Computed values

Bi3SbTe6 (R-3m), interstitial O, an ordered alloy / r²SCAN+rVV10 / Bader charge of the O atom (defect charge 0) -1.23 e / Bader charge of the O atom (defect charge -2) -1.25 e
V_Si(H)_3 complex in the near-interface region of Si₄O₅N₂ on Si(001), 3.4 Å from interface 1 on the Si side / DFT-HSE06 (remark: one site in one model; a nearby site is lower; a lower state of another sort isn't counted; not checked against measurements) / binding energy (positive if bound) relative to 3 separate atoms of interstitial H 5.5 Å into the Si (Fermi level at the VBM of Si) 4.84 eV / binding energy (positive if bound) relative to 3 separate atoms of interstitial H 5.5 Å into the Si (Fermi level at the CBM of Si) 6.24 eV
amorphous indium zinc oxide (1:3 In:Zn) with one O replaced by Cl / DD-PBE0 (remark: a learned potential made the glass; not checked against measurements; a lower hop is often missed; one hop doesn't show how mobile it is) / standard deviation over sites of the lowest single-hop barrier (charge +1, Cl moves to another place) 0.84 eV
amorphous Na2Si2O5, reaction Na-O + NH3 → Na-NH2 + H-O of one molecule with one Na-O bond, at one 2.27 Å bond picked for a low transition state, with the attacked Na bonded to 4 O, and the leaving O to 1 Si and 3 Na at angles of 88°, 120° and 139° to the bond, at the transition state / r²SCAN+rVV10 (remark: a learned potential made the glass; other bonds change too; a higher saddle may lie on the way) / Bader charge of the attacked Na 0.87 e / Bader charge of the leaving O -1.49 e / Bader charge of the molecule's N -1.47 e / Bader charge of the transferred H 0.65 e
transition state of the gas-phase protolysis Nb((CH3)3CN)(N(CH3)2)3 + CH3CH(CH3)OH → Nb(CH3CH(CH3)O)((CH3)3CN)(N(CH3)2)2 + HN(CH3)2, singlet pathway / ωB97X-D3(BJ) / Nb-N distance (breaking bond) 2.18 Å / Nb-N Mayer bond order (breaking bond) 0.65 / H-O distance (breaking bond) 1.11 Å / H-O Mayer bond order (breaking bond) 0.62 / Nb-O distance (forming bond) 2.28 Å / Nb-O Mayer bond order (forming bond) 0.45
reaction SiI₂OH* → SiI₂* + OH* on Mo/Si-terminated tetragonal MoSi₂(110) / RPBE//rev-vdW-DF2 (remark: not checked against measurements) / reaction energy (each species adsorbed separately) 0.73 eV
Cu monomer on a monolayer of Ru strained pseudomorphically to W(110) / transition-state theory on PBEsol (remark: not checked against measurements; the clean slab's structure differs between functionals; the added element's arrangement is assumed; the prefactor is assumed, and may be tenfold off) / rate per path of exchange with a surface atom (25 °C) 3.1e-05 s⁻¹ / rate per path of exchange with a surface atom (100 °C) 0.085 s⁻¹ / rate per path of exchange with a surface atom (250 °C) 710 s⁻¹ / rate per path of exchange with a surface atom (400 °C) 110000 s⁻¹
bare (011̄2) surface of α-Fe₂O₃, reaction Fe* + 3 HCOOH(g) → Fe vacancy holding 3 H + Fe(HCOO)3(g) at a top Fe atom (originally bonded to 5 O), surface unit cell of 1.35 nm² / RPBE//r²SCAN+rVV10 (remark: r2SCAN+rVV10 missed its lab check on which materials etch; the last uptake includes an O atom's return to its site) / overall reaction energy per atom removed -0.05 eV